tetragonal CsO$_{2}$, +2.4% biaxial strain in the (001) plane by optB88-vdW → mean carrier speed at the Fermi energy 0.925 10⁵ m/s, ΔE vs. the undeformed cell 4.460 meV atom⁻¹, avg. in-plane stress (+ = tension) 1.416 GPa